{"formula": "In7AlAs8", "sg": "F-43m, #216", "xc": "r²SCAN+SOC", "remark": "The undoped crystal's own electrons and holes change the coefficient by 10 μV/K or more up to 10¹⁸ per cm³ at 600 K and up to 10¹⁹ at 900 K, and the second set's often at heavier doping and lower temperature too. Those values, of which some even have their sign reversed, hang on the gap, and on giving electrons and holes the same relaxation time. r2SCAN usually makes a gap too narrow. HSE06 gives these bands a gap of 0.63 eV", "Seebeck coefficient α at 300 K without doping [uV/K]": -445, "Seebeck coefficient α at 600 K without doping [uV/K]": -214, "Seebeck coefficient α at 900 K without doping [uV/K]": -143}
{"formula": "LiSmO2", "sg": "P2_1/c, #14", "case": "T/K = 300", "xc": "r2SCAN", "phonon thermal conductivity [W/(m·K)]": 2.6, "phonon thermal conductivity of the isotopically pure crystal [W/(m·K)]": 2.6, "lattice thermal conductivity at a grain size of 100 nm [W/(m·K)]": 2.1, "lattice thermal diffusivity [mm²/s]": 0.94, "isochoric heat capacity per unit volume [MJ/(m³ K)]": 2.78, "heat-capacity-weighted anharmonic phonon linewidth as a percentage of frequency": 7.7}
{"formula": "K2O2", "sg": "Cmce", "case": "at 300 K", "xc": "r2SCAN", "a-axis phonon thermal conductivity κph [W/(m·K)]": 3.3, "lattice thermal conductivity along [010] [W/(m·K)]": 3.0, "lattice thermal conductivity along [001] [W/(m·K)]": 3.3}
{"formula": "TiC2N6H12F6", "sg": "C2/m, #12", "xc": "r²SCAN+rVV10", "phonon cut-off frequency ν_max [cm⁻¹]": 3599, "frequency of the highest longitudinal optical (LO) mode at the Γ point [cm⁻¹]": 3598, "first moment of the normalized phonon density of states [cm⁻¹]": 1061, "first-moment Debye temperature [K]": 2035, "max. phononic bandgap width [cm⁻¹]": 1690, "phonon zero-point energy EZP [meV/atom]": 197.2}
{"formula": "α-calcium metasilicate", "sg": "C2/c, #15", "xc": "r2SCAN", "avg. on-site spring constant k of Ca [N/m]": 116, "avg. on-site spring constant k of Si [N/m]": 773, "avg. on-site spring constant k of O [N/m]": 317}
{"formula": "Ca2Bi", "sg": "I4/mmm, #139", "case": "T/K = 300", "xc": "r²SCAN+rVV10", "frequency ω at which the normalized cumulative κL of 100 nm grains reaches 50% [cm⁻¹]": 56, "frequency ω at which the normalized cumulative κL of 100 nm grains reaches 90% [cm⁻¹]": 190}
{"formula": "ZnCoSi2O6", "sg": "C2/c, #15", "xc": "r²SCAN+U", "vibrational free energy at 50 K [meV/atom]": 86, "vibrational free energy at 100 K [meV/atom]": 85, "vibrational free energy at 200 K [meV/atom]": 78, "vibrational free energy at 298 K [meV/atom]": 64, "vibrational free energy at 600 K [meV/atom]": -9, "vibrational free energy at 1000 K [meV/atom]": -159}
{"formula": "In2CrSbO8", "sg": "Cmmm, #65", "xc": "r²SCAN+U", "NN Cr–O separation [Å]": 1.79, "NN Sb–O separation [Å]": 1.93, "NN In–O separation [Å]": 2.10}